Simulation summary

Task: estimate the optB86b-vdW+U result for BaAuGe (space group P-6m2).
Answer: mean density of states in a window of roughly ±0.2 eV centred on EF 0.862 states/eV per atom and mean carrier speed at the Fermi energy 3.333 10⁵ m/s